First-principles data

| Formula | Space group | Method | Result |
|---|---|---|---|
| La2AuZn4Ge3 | P-4m2 | r²SCAN | interband ε2 (3 eV) 19; interband ε2 (5 eV) 7.7 |
| tetragonal Sc<sub>3</sub>GeN | P4/mbm | r²SCAN | interband ε2 (3 eV) 12; interband ε2 (5 eV) 9.7 |
| tetragonal Sn<sub>3</sub>In<sub>12</sub>Sb | P4/mmm | r²SCAN | interband ε2 (3 eV) 6.9; interband ε2 (5 eV) 1.5 |
| tetragonal Ga<sub>4</sub>YCa | I-4m2 | r²SCAN | interband ε2 (0.5 eV) 30; interband ε2 (0.75 eV) 15; interband ε2 (1 eV) 15; interband ε2 (1.25 eV) 15; interband ε2 (1.5 eV) 14; interband ε2 (2 eV) 14 |
| Cu5Ga4 | P-1 | r²SCAN | interband ε2 (3 eV) 8.9; interband ε2 (5 eV) 8.5 |
| Sr2RuNbO6 | I4/m | r²SCAN | interband ε2 (0.5 eV) 0.54; interband ε2 (0.75 eV) 0.14; interband ε2 (1 eV) 0.05; interband ε2 (1.25 eV) 0.02; interband ε2 (1.5 eV) 0.01; interband ε2 (2 eV) 2.0 |
| orthorhombic Ga<sub>2</sub>RhGe | Cmcm | r²SCAN | interband ε2 (3 eV) 19; interband ε2 (5 eV) 12 |
| V6RhAs | Pm-3 | r²SCAN | interband ε2 (0.5 eV) 79; interband ε2 (0.75 eV) 55; interband ε2 (1 eV) 57; interband ε2 (1.25 eV) 59; interband ε2 (1.5 eV) 62; interband ε2 (2 eV) 34 |
| monoclinic SnIr<sub>2</sub>Mg<sub>2</sub> | C2/c | r²SCAN | interband ε2 (3 eV) 14; interband ε2 (5 eV) 9.5 |
| LaMgCuIn | F-43m | r²SCAN | interband ε2 (0.5 eV) 7.0; interband ε2 (0.75 eV) 15; interband ε2 (1 eV) 25; interband ε2 (1.25 eV) 26; interband ε2 (1.5 eV) 29; interband ε2 (2 eV) 20 |
| NbMoRhIr | Pmmm | r²SCAN | interband ε2 (0.5 eV) 38; interband ε2 (0.75 eV) 22; interband ε2 (1 eV) 22; interband ε2 (1.25 eV) 25; interband ε2 (1.5 eV) 26; interband ε2 (2 eV) 33 |
| hexagonal SnRh<sub>3</sub> | P6<sub>3</sub>/mmc | r²SCAN | interband ε2 (3 eV) 18; interband ε2 (5 eV) 7.2 |